formula; case; theory; remark; thermochemical threshold energy at 0 K [eV]
gas-phase dissociative electron attachment e⁻ + CHF2CH2 → CH2=CF2 + H⁻; parent molecule: 2,2-difluoroethyl radical; ωB97M-V//ωB97X-D3(BJ); not checked against measurements; 0.72